PdLaSbO6 [P-31c, #163], p-type carriers / HSE06 with spin–orbit coupling (remark: The holes are so heavy that they may hop rather than move in bands, which the calculation assumes) / maximum PF/τ at room temperature: 15 ×10¹⁰ W/(m K² s) / maximum PF/τ at 600 K: 19 ×10¹⁰ W/(m K² s) / maximum PF/τ at 900 K: 20 ×10¹⁰ W/(m K² s)
ZnSrBaP2 [Cmc2_1, #36], conduction electrons / HSE06 with spin–orbit coupling / maximum PF/τ at room temperature: 3.9 ×10¹⁰ W/(m K² s) / maximum PF/τ at 600 K: 11 ×10¹⁰ W/(m K² s) / maximum PF/τ at 900 K: 21 ×10¹⁰ W/(m K² s)
BiLaO4 [P2_1/c, #14], conduction electrons / HSE06 with spin–orbit coupling / maximum PF/τ at room temperature: 3.0 ×10¹⁰ W/(m K² s) / maximum PF/τ at 600 K: 8.2 ×10¹⁰ W/(m K² s) / maximum PF/τ at 900 K: 15 ×10¹⁰ W/(m K² s)
vanadium dioxyfluoride [Pnma, #62], p-type carriers / r²SCAN with spin–orbit coupling / maximum PF/τ at room temperature: 19 ×10¹⁰ W/(m K² s) / maximum PF/τ at 600 K: 36 ×10¹⁰ W/(m K² s) / maximum PF/τ at 900 K: 46 ×10¹⁰ W/(m K² s)
Bi2O3 [Pbcn], electrons / HSE06 with spin–orbit coupling / maximum PF/τ at room temperature: 3.4 ×10¹⁰ W/(m K² s) / maximum PF/τ at 600 K: 9.1 ×10¹⁰ W/(m K² s) / maximum PF/τ at 900 K: 16 ×10¹⁰ W/(m K² s)
PdNa2Se2 [Cmc2_1, #36], p-type carriers / r²SCAN with spin–orbit coupling (remark: The undoped crystal's own electrons and holes change the coefficient by 10 μV/K or more up to 10¹⁹ per cm³ at 900 K, and the second set's often at heavier doping and lower temperature too. Those values, of which some even have their sign reversed, hang on the gap, and on giving electrons and holes the same relaxation time. r2SCAN usually makes a gap too narrow. HSE06 gives these bands a gap of 1.54 eV) / maximum PF/τ at room temperature: 11 ×10¹⁰ W/(m K² s) / maximum PF/τ at 600 K: 36 ×10¹⁰ W/(m K² s) / maximum PF/τ at 900 K: 52 ×10¹⁰ W/(m K² s)
CuGeSiP3 [Cm, #8], conduction electrons / HSE06 with spin–orbit coupling / maximum PF/τ at room temperature: 12 ×10¹⁰ W/(m K² s) / maximum PF/τ at 600 K: 42 ×10¹⁰ W/(m K² s) / maximum PF/τ at 900 K: 83 ×10¹⁰ W/(m K² s)
Bi2SrO6 [P6_3/mcm, #193], conduction electrons / HSE06 with spin–orbit coupling / maximum PF/τ at room temperature: 2.6 ×10¹⁰ W/(m K² s) / maximum PF/τ at 600 K: 7.4 ×10¹⁰ W/(m K² s) / maximum PF/τ at 900 K: 14 ×10¹⁰ W/(m K² s)